Simulation summary

lithium mercury bismuth fluoride (LiHgBiF₆) [#143] was studied in vdW-DF3-opt1, where its volume equals 12 A^3/atom.
Within HSE, C1 N1 Nb1 Ti1 [#99] is found to have a formation energy from the elements of -1.2 eV/atom.
cesium yttrium cadmium chloride (CsYCdCl₆) [#149] was studied in PET-OMAD-S+D3(BJ) (machine-learned potential) (remark: without LO-TO splitting), where its highest phonon wavenumber at q = 0 (without LO–TO splitting) equals 265 cm^-1.
yttrium scandium aluminum nitride (YSc₂AlN₄) [#166] was studied in GGA-PBEsol, where its G_Hill equals 133.4 GPa, its VRH Young's modulus equals 328.8 GPa, its elastic constant C11 equals 382.9 GPa, its elastic constant C12 equals 126.9 GPa, its elastic constant C13 equals 97.89 GPa and its elastic constant C33 equals 433.3 GPa.